Simulation summary

Calculations on a 2D slab of rhombohedral indium telluride InTe (#160) (1 layer) with PBE0@PBE yield an ionization potential of 6.16 eV. With r2SCAN+rVV10, we obtain for a 2D slab of 2H-WTe₂ (1 layer) an ionization potential of 4.88 eV. With LDA, we obtain for a 2D slab of rhombohedral bismuth telluride Bi₂Te₃ (#166) (3 layers) an ionization potential of 5.19 eV. As measured, Bi2Te3 (R-3m) has an ionisation energy of 5.3 eV (photoemission threshold). With r2SCAN+D3(BJ)-ATM, we obtain for the (112̄0) face of rhombohedral Ga₃Al₂P₄As (#160) (3.9 Å film) an ionization potential of 5.95 eV. Calculations on the (0001) face of A-type La₂O₃ (12.4 Å film) with PBE yield an ionization potential of 5.56 eV. Calculations on the (100) face of orthorhombic FeTeS (#31) (3.6 Å film) with LDA+U (remark: doubtful) yield an ionization potential of 5.30 eV. With PBEsol, we obtain for the (100) face of alpha-cristobalite SiO₂ (7.6 Å film) an ionization potential of 8.04 eV. Measurements on SiO2 (amorphous) find an ionisation energy of 9.4 eV. Calculations on a sheet of Mo3Se2S4 (P1) (1 layer) with PBE+D2 yield an ionization potential of 5.63 eV. With PBE, we obtain for the (110) face of tetragonal scandium aluminum nitride ScAlN₂ (#123) (17.2 Å film) an ionization potential of 3.59 eV. With PBEsol, we obtain for a (100)-cut slab of In₂NP (about 8 Å thick (on the ordered crystal's own axes), with As for the outermost P) an ionization potential of 5.22 eV. With PBEsol, we obtain for the (110) face of tetragonal ZrSiO₄ (#141) (9.4 Å film) an ionization potential of 7.84 eV. Calculations on the (110) face of zincblende SiGe (15.8 Å film, hydrogen-capped) with PBE yield an ionization potential of 4.47 eV. With revPBE+D3, we obtain for the (101̄0) face of hexagonal GaP (13.4 Å film) an ionization potential of 5.13 eV. Experiment gives GaP (F-43m) an ionisation energy of 5.86 eV. Calculations on a 2D slab of Sb₄Se₅S with r2SCAN yield an ionization potential of 5.89 eV. With revPBE, we obtain for the (110) face of sphalerite-type CdSe (8.8 Å film) an ionization potential of 5.65 eV. When CdSe (wurtzite, P63mc) is measured, the ionisation energy is 6.62 eV ((110) face, photothreshold). With PBE, we obtain for the (112̄0) face of rhombohedral palladium platinum fluoride PdPtF₆ (#148) (7.9 Å film) an ionization potential of 7.77 eV. With r2SCAN, we obtain for the (001) face of tetragonal sodium tin sulfide Na₄SnS₄ (#114) (13.9 Å film) an ionization potential of 6.18 eV. Calculations on a sheet of WSSe with r2SCAN (remark: doubtful) yield an ionization potential of 5.29 eV. Calculations on a (110) film of HgS (about 10 Å thick, with Se for the outermost S) with PBEsol yield an ionization potential of 5.25 eV. With TPSS, we obtain for a sheet of LiSbSe2 (under +1% of biaxial strain in its plane) an ionization potential of 4.64 eV. With PBE+D4, we obtain for a 2D slab of rhombohedral Sb₂SeTe₂ (#166) (1 layer) (remark: doubtful) an ionization potential of 4.10 eV. Calculations on the (112̄0) face of trigonal GaAlNAs (#156) (5.4 Å film) with PBEsol yield an ionization potential of 5.10 eV. With rSCAN, we obtain for a sheet of epsilon-InSe (P-6m2) (1 layer) an ionization potential of 6.35 eV. Calculations on the (101̄0) face of wurtzite CuI (#186) (11.1 Å film) with PBE yield an ionization potential of 4.69 eV. As measured, CuI (F-43m) has an ionisation energy of 5.2 eV. Calculations on the (11-20) surface of Zn5SeTe4 (R3m) (4.2 Å film) with r2SCAN yield an ionization potential of 5.70 eV. Calculations on a 2D slab of indium aluminum gallium selenide In₃AlGa₂Se₆ with PBE (remark: doubtful) yield an ionization potential of 6.07 eV. With PBE, we obtain for the (112̄0) face of rhombohedral gallium aluminum antimonide GaAlSb₂ (#160) (4.4 Å film) an ionization potential of 4.97 eV. With PBE, we obtain for a 2D slab of Ga₂TeS an ionization potential of 5.58 eV. With PBE+D3(BJ), we obtain for the (11-20) surface of Cd2AsBr (P3m1) (6.7 Å film) an ionization potential of 5.20 eV. With PBE, we obtain for the (112̄0) face of trigonal silver cerium arsenide Ag₂CeAs₂ (#164) (6.5 Å film) an ionization potential of 4.19 eV. With PBEsol, we obtain for the (112̄0) face of wurtzite CdS (#186) (10.3 Å film) an ionization potential of 6.06 eV. Measurements on CdS (P63mc) find an ionisation energy of 7.21 eV. With LDA, we obtain for the (110) surface of zinc-blende HgSe (F-43m) (17.4 Å film) an ionization potential of 5.45 eV. Measurements on HgSe (F-43m) find an ionisation energy of 5.8 eV (photoelectric threshold).